First-principles data

Sc5Si2Te2(001) (space group Cmce), film thickness 10.8 Å; HSE06; calculated bandgap 0.00 eV
VWGe4(110) (space group C2/m), film thickness 12.2 Å; r²SCAN; calculated bandgap 0.00 eV
ordered In0.5GaAl0.5S3(001) (space group C2/c), film thickness 9.3 Å; HSE06; calculated bandgap 2.65 eV
YbMn2Ge2 (space group I4/mmm), (100) surface, 7.8 Å film; HISS; calculated bandgap 0.00 eV
La2PdAl6, (10-10) slab, ca. 10 Å thick, in the ordered crystal's own setting, outermost Al sites occupied by Ga; r²SCAN; calculated bandgap 0.00 eV
Ba2SiO4(010) (space group P21/m), film thickness 14.2 Å; r²SCAN+D4; calculated bandgap 4.18 eV
ordered Sn0.5Ge0.25Si0.25 (space group Ama2); SG4; calculated bandgap 0.00 eV
Co3Ga2 (space group P4/mmm); HSE06; calculated bandgap 0.00 eV